Simulation summary

r2SCAN predicts that Y2Cu2Ga [No. 12] (remark: doubtful: the average over energy may be far from the value at the Fermi level itself, and can even change the other way) has a density of states within about 0.4 eV of the Fermi level of 0.706 states/eV per atom.
r2SCAN+D3(BJ) predicts that In_Mo (site 3 of 3) in TiMo3S5Se3 [No. 8] (1 out of 6) has a density of states within about 0.4 eV of the Fermi level of 0.305 states/eV per atom.
r2SCAN+rVV10 predicts that neutral Hf_Ge (6-fold site) in Hf2ZrFe4Ge4 [No. 12] (33-atom supercell) (remark: doubtful: the cells may differ in a second way, such as a distortion that only some of them made, so their differences needn't come from the stated change) has a density of states within about 0.4 eV of the Fermi level of 0.550 states/eV per atom and a spin polarisation near the Fermi level of -32.69 %.
PBEsol gives Ca2Pd2AsP [No. 8] a density of states within about 0.4 eV of the Fermi level of 0.444 states/eV per atom and an energy of mixing from CaPdAs and CaPdP in the P-6m2 structure of 1.596 meV/atom.
N12 predicts that neutral Va_Ag in Pd6Au2Ag [No. 12] (36-atom supercell) has a density of states within about 0.4 eV of the Fermi level of 1.333 states/eV per atom.
r2SCAN+rVV10 gives Sb_Ge in Fe2AlGe [No. 225] (1 out of 8) a density of states within about 0.4 eV of the Fermi level of 0.743 states/eV per atom, a spin polarisation near the Fermi level of -12.13 % and a largest spin moment on one atom of 0.119 μB.
LDA predicts that neutral Sc_Al in Sc6Al2CN [No. 225] (40-atom supercell) has a density of states within about 0.4 eV of the Fermi level of 0.590 states/eV per atom.
r2SCAN predicts that Se_Te (site 1 of 2) in mitrofanovite Pt3Te4 (1 out of 16) has a density of states within about 0.4 eV of the Fermi level of 0.317 states/eV per atom.
rev-vdW-DF2 gives Sb_Sn (site 2 of 3) in SnGe [No. 2] (1 out of 12) a density of states within about 0.4 eV of the Fermi level of 0.170 states/eV per atom.
BEEF-vdW gives a neutral Pt vacancy (site 2 of 3) in Mg2Pt5Sb [Pbam] (32-atom cell) a density of states within about 0.4 eV of the Fermi level of 0.363 states/eV per atom.
r2SCAN+SOC predicts that TaRuP [No. 62] has a density of states within about 0.4 eV of the Fermi level of 0.300 states/eV per atom.
PBEsol gives TaNbW2Mo4 [No. 10] a density of states within about 0.4 eV of the Fermi level of 0.475 states/eV per atom, a shear modulus (Hill average) of 119.1 GPa, a Young's modulus (Hill average) of 311.4 GPa, a highest zone-centre vibration of the computed cell of 263.9 cm⁻¹, a Poisson's ratio (Hill average) of 0.308 and a longitudinal speed of sound in a polycrystal of 5.659 km/s.
r2SCAN gives Ga substituting for Pt in PtPd3 [P-6m2] (1 in 9) a density of states within about 0.4 eV of the Fermi level of 1.528 states/eV per atom.
r2SCAN predicts that neutral Va_Hf in HfZrFe4 [No. 216] (24-atom supercell) has a density of states within about 0.4 eV of the Fermi level of 0.633 states/eV per atom, a spin polarisation near the Fermi level of -31.14 %, a net spin moment of the cell of 27.81 μB and a largest spin moment on one atom of 2.464 μB.
PBEsol gives neutral Va_Ni in Co2Pt3Ni [No. 147] (36-atom supercell) a density of states within about 0.4 eV of the Fermi level of 1.196 states/eV per atom, a spin polarisation near the Fermi level of -47.48 %, a net spin moment of the cell of 30.67 μB and a largest spin moment on one atom of 1.958 μB.
mBEEF gives Fe3Co7 [No. 187] a density of states within about 0.4 eV of the Fermi level of 0.959 states/eV per atom, a spin polarisation near the Fermi level of -70.37 % and a largest spin moment on one atom of 2.535 μB.
HSE06 predicts that neutral Ge_Pt (site 3 of 3) in Ca2Pt4NiGe3 [No. 115] (30-atom supercell) has a density of states within about 0.4 eV of the Fermi level of 0.423 states/eV per atom.
r2SCAN gives CoPtNi2Si5 [P3m1] a density of states within about 0.4 eV of the Fermi level of 0.356 states/eV per atom.
r2SCAN+D3(BJ)-ATM predicts that Rb2NbCl6 [Fm-3m] has a density of states within about 0.4 eV of the Fermi level of 0.792 states/eV per atom.
PBEsol predicts that ZrTi2MoGe8 [No. 21] has a density of states within about 0.4 eV of the Fermi level of 0.406 states/eV per atom and an energy of mixing from ZrTiGe4 and TiMoGe4 in the F222 structure of -7.288 meV/atom.
PBEsol gives neutral Va_Pt (site 2 of 4) in Hf2Pt9Ga [No. 123] (24-atom supercell) a density of states within about 0.4 eV of the Fermi level of 0.377 states/eV per atom.
HSE06 gives Nb3Mo9Al4 [No. 115] a density of states within about 0.4 eV of the Fermi level of 0.309 states/eV per atom.
r2SCAN+SOC predicts that neutral Va_Ag (site 2 of 2) in TiAg3Zn12 [No. 123] (32-atom supercell) has a density of states within about 0.4 eV of the Fermi level of 0.325 states/eV per atom.
r2SCAN+SOC predicts that neutral Se_W (next to 5 S and 1 Se) in TaW3S7Se [No. 6] (24-atom supercell) has a density of states within about 0.4 eV of the Fermi level of 0.339 states/eV per atom.
r2SCAN+SOC predicts that Pd_Pt (site 2 of 2) in Pt2Al [No. 62] (x_Pd = 6.25%) has a density of states within about 0.4 eV of the Fermi level of 0.349 states/eV per atom.
PBEsol gives MoAs2 [No. 36] a density of states within about 0.4 eV of the Fermi level of 0.261 states/eV per atom.
HSE03 predicts that Zr2Ti3C5 [No. 71] has a density of states within about 0.4 eV of the Fermi level of 0.117 states/eV per atom.
HSE06 predicts that neutral Ba_Sr in Ba3Sr2Sb3 [No. 193] (32-atom supercell) has a density of states within about 0.4 eV of the Fermi level of 0.323 states/eV per atom.
r2SCAN+SOC predicts that vanadium replacing Ta (site 1 of 2) in HfTa3C4 [No. 139] (1 out of 12) has a density of states within about 0.4 eV of the Fermi level of 0.293 states/eV per atom.
LDA predicts that CuCr2Te4 [No. 141] has a density of states within about 0.4 eV of the Fermi level of 0.321 states/eV per atom, a spin polarisation near the Fermi level of 43.40 % and a largest spin moment on one atom of 3.140 μB. In the lab, CuCr2Te4 (spinel, Fd-3m) shows an ordered moment of 3.1118 μB (for Cr, 4.2 K, B site).
HSE06 gives V18CuNi2P3 [No. 143] a density of states within about 0.4 eV of the Fermi level of 0.719 states/eV per atom.
r2SCAN gives Ni3Cu [No. 12] a density of states within about 0.4 eV of the Fermi level of 1.016 states/eV per atom, a spin polarisation near the Fermi level of -68.49 % and a largest spin moment on one atom of 0.798 μB.